r²SCAN+rVV10 predicts that bare HfO₂(001) (monoclinic, rearranged, 11.4 HBr adsorbed per nm²) (1.05 nm² slab cell) (remark: a rebuilt layer, which a real surface needn't reach) has a mean length of the H-O bonds formed by added H with O coordination number 1 of 0.977 Å.